Calculated properties

CuBiSeTe (R-3m)
functional: LDA
CBM effective mass: 0.06 mₑ

Cu2ZnSiS3Se (Cm), (010) surface, 3.7 Å film
functional: HSE06
average nearest-neighbor distance: 2.206 Å
z_max − z_min of the slab's atomic positions: 3.455 Å
shortest interatomic distance: 2.157 Å

Ta2Fe3Co, (10-10) film, about 12 Å thick (on the ordered crystal's own axes), with Ru for the outermost Fe
functional: PBEsol
mean density of states in a window of roughly ±0.2 eV centred on EF: 1.230 states/eV per atom
spin polarisation near the Fermi level: -5.50 %
maximum local spin moment: 1.658 Bohr magnetons

MgCu2In (P63/mmc)
functional: PBEsol
mean density of states in a window of roughly ±0.4 eV centred on EF: 0.290 states/eV per atom

ReCl3 (R-3m), F_Cl (site 3 of 3), 1 in 18
functional: HSE06
remark: doubtful: a missing or small moment may come from starting with too little spin, or none
calculated widest band gap in the vicinity of the Fermi level: 1.504 eV
calculated energy gap between occupied and unoccupied states: 1.504 eV

cubic perovskite BaNbO3 (Pm-3m), Gd_Ba, 1 in 8
functional: PBEsol
remark: doubtful
substitution energy E_sub: 1.23 eV

Ti2Ni2Zn3 (R-3m)
functional: LDA
mean density of states in a window of roughly ±0.2 eV centred on EF: 0.438 states/eV per atom

Mn2AlO6, (10-10) film, about 8 Å thick (on the ordered crystal's own axes), with Fe for the outermost Mn
functional: r2SCAN
remark: doubtful
work function φ: 6.82 eV

Mn2Fe5Al (I4/mmm)
functional: PBEsol
transverse elastic wave velocity in the polycrystal: 3.259 km/s
θD from the mean sound velocity: 491.3 K

Ca2Zn2SiGe (P-6m2), neutral Ca vacancy, 24-atom cell, from the pure elements
functional: HSE06
remark: doubtful: it includes the strain energy of another functional's geometry
formation enthalpy: 3.59 eV

cubic Hf3N4, Pt_Hf, 1 in 12
functional: mBEEF
remark: doubtful: it includes the strain energy of another functional's geometry
substitution energy E_sub: 7.22 eV

Zn2CdHgTe2Se2 (C2)
functional: Stillinger-Weber (force field)
transverse elastic wave velocity in the polycrystal: 1.986 km/s
θD from the mean sound velocity: 217.8 K